formula & space group & system & functional & remark & lowest optical-branch frequency at the BZ center (negative for an imaginary mode) [cm^-1] \\
\hline
Sn$_2$Ir$_2$Mg & Pmmn & - & SevenNet-l3i5 (machine-learned potential) & - & 50.23 \\
Ni$_5$CoSi$_3$ & I$\bar{4}$m2 & - & DFT (PBEsol) & - & 125.7 \\
Al$_4$CoIr$_5$ & P4/mmm & - & PET-OMat-S (machine-learned potential) & - & 63.01 \\
Ga$_7$As$_3$Sb$_4$ & R3 & - & PET-MAD-S 1.6 (machine-learned potential) & - & 70.70 \\
CrV$_4$S$_4$ & I4/m & - & PET-OMat-S (machine-learned potential) & - & 156.5 \\
ordered Hg$_{0.5}$Zn$_{0.5}$S$_{0.5}$Se$_{0.5}$ & R3m & - & DFT-LDA & - & 36.23 \\
Sn$_2$MoNbS$_8$ & C2/m & - & MACE-MPA-0 (machine-learned potential) & - & -106.1 \\
Co$_2$ZrY & P4/mmm & - & DFT (r2SCAN) & - & 102.5 \\
AgMnTiS4 & Imma & - & DFT (PBEsol) & - & 61.01 \\
Cu3VS3Te & R3m & - & SevenNet-l3i5 (machine-learned potential) & - & 64.43 \\
GaFeMnTi & P$\bar{4}$3m & - & MACE-MPA-0 (machine-learned potential) & - & 125.7 \\
PdVS$_2$ & P$\bar{6}$m2 & - & hybrid DFT (HSE06) & - & 116.5 \\
Hg$_6$S$_5$Te & R3 & - & PET-OMat-S (machine-learned potential) & - & 20.09 \\
InPdZrLi & P$\bar{4}$3m & - & MACE-MPA-0 (machine-learned potential) & - & 49.78 \\
ordered In$_{0.2}$Al$_{0.8}$P$_{0.8}$As$_{0.2}$ & Imm2 & - & GFN1-xTB (tight binding) & - & 38.40 \\
Ga$_2$MnS$_2$Se$_2$ & P1 & - & LC-ωPBE & - & 90.12 \\
Ni$_4$Ti$_3$ & I4/mmm & - & PET-OMat-S (machine-learned potential) & - & 101.4 \\
CsCl-type RuHf & - & -1.5% uniaxial strain parallel to [111] & DFT (r2SCAN) & - & 169.4 \\
ordered Cd$_{0.2}$Hg$_{0.4}$Zn$_{0.4}$Te & R3m & - & DFT (PBEsol) & - & 18.32 \\
In$_5$FeY$_3$ & P$\bar{6}$2m & - & MACE-MPA-0 (machine-learned potential) & not the ground state & 67.27 \\
C7H10O5 & P21 & at 1.5 GPa & r2SCAN+D3(BJ) & - & 57.60 \\
Cu$_2$Ag & Cmcm & - & EAM (force field) & - & 56.71 \\
TaGaSrS$_5$ & C2/c & - & DFT (PBEsol) & - & -122.5 \\
ScAgMgSe$_3$ & Cm & - & DFT (PBEsol) & - & 29.63 \\